Simulation summary

According to r²SCAN + T-matrix and Boltzmann transport, an Y substitutional in cubic carbon (Fd3̄m, No. 227) (charge state +1, free-carrier scattering neglected) (remark: this method missed its lab check on dopants that give free carriers; rough, as its electronic state depends on the k-points; rough, as a distortion around the defect is nearly unstable; its structure depends on the supercell's size) has a defect concentration for a 10% reduction in lattice thermal conductivity at 300 K of 1.2e+18 cm⁻³ and a defect concentration for a 50% reduction in lattice thermal conductivity at 300 K of 1.4e+19 cm⁻³.

At the r²SCAN on r²SCAN+rVV10 geometries level, reacted SiH2I2 (split into H2ISi (on As) and I (on In)) on In₀.₅Ga₀.₅As(110) (clean surface) (0.69 nm⁻² coverage) (remark: the alloy is an ordered stand-in; other products may be lower) shows an adsorbate-induced VL shift vs. the surface before adsorption of 0.15 eV.

According to HISS, the Ga-B pair (Ga_Si–B_Si) in diamond cubic elemental silicon (spin state with total moment 1 μB for defect charge -1 and 0 μB for defect charge -2) (remark: the pair isn't bound at some charges; from an extrapolated curve; such barriers missed their lab check, and real ones can be far lower) has a classical hole trapping barrier from configuration-coordinate potential energy curves, defect charge -2 before capture of 0.47 eV.

At the r²SCAN molecular dynamics level, one impact of a neutral 25 eV Ar atom on ML WS₂ (0° (normal) incidence, 0.49 Å from S at the surface top and 1.42 Å from W 1.6 Å below the top, 0 K, depth below the topmost host atom, negative for positions above it) (remark: one trajectory, not a mean) shows a kinetic energy of the substrate at t = 1.2 fs of 0.00 eV, a kinetic energy of the substrate at t = 7.1 fs of 0.00 eV, a kinetic energy of the substrate at t = 13.1 fs of 0.02 eV, a kinetic energy of the substrate at t = 19.4 fs of 0.56 eV, a kinetic energy of the substrate at t = 25.6 fs of 4.74 eV and a kinetic energy of the substrate at t = 29.6 fs of 8.54 eV.

At the RPBE level, a single adatom of Ir at a step of type A (square microfacet) on Ti(0001) (remark: the adatom is metastable, as it's lower once it enters or rearranges the surface) shows a relative energy of the lower-edge step site (terrace = 0) of -0.601 eV.

According to one-shot HSE06 on r²SCAN+rVV10 orbitals and geometries, a slab model of the tetragonal Hf₀.₅Zr₀.₅O₂ (100) surface (P42/nmc, free-standing, 8 cation layers) (indices in the a, b, c = 3.6, 3.6, 5.2 Å setting, Hf/Zr alternating plane by plane, after adsorption of 3 HF per side per 37 Å² cell) (remark: not checked against measurements; it may have no barrier to the lower form; sensitive to the arrangement of H; only metastable; the k-mesh can miss a band edge) has an electron affinity from the bulk band edge for the surface with the higher vacuum level of 2.58 eV and an electron affinity from the bulk CBM at the surface with the lower vacuum level of 2.07 eV.

At the r²SCAN on r²SCAN+rVV10 geometries level, a C atom (bonded to 3 H and C; one of 2 alike) of intact adsorbed iPrOH on bare Pt(111) (coverage 0.94 per nm²) shows a Q_Bader of C (ground state) of 0.03 e, a QTAIM charge of C in the presence of the core hole, including the hole's charge of -1.12 e, a number of electrons gained by the adsorbate on core-hole formation from Bader analysis, which overestimates the charge transfer of 0.28 and a max–min spread in initial-state C 1s chemical shifts among like atoms of 0.28 eV.

According to r²SCAN+rVV10, the band of the N-H stretch of NH bonded to two Si (2 modes per cell) at the reacting site after the step N-H* + HfCl4 → N-HfCl3* + HCl on β-Si₃N₄(101̄0) with NH₂ and NH coverages of 4.5 and 4.5 nm⁻² (supercell cross-section 1.3 nm²) (remark: such values missed their lab check in r2SCAN+rVV10; the product may have lower forms) has a mean harmonic wavenumber weighted by IR intensity of 3565 cm-1, a ν_anh (Morse estimate) of 3406 cm-1 and a ν̃_harm with H replaced by ²H of 2606 cm-1.